* rhombohedral PbSnSi4CGe5 (space group R3, No. 146): hybrid DFT (HSE06) (remark: doubtful: it includes the strain energy of another functional's geometry) alloy formation enthalpy from the R3 parent compounds Sn2Si4CGe5 and Pb2Si4CGe5 8.641 meV per atom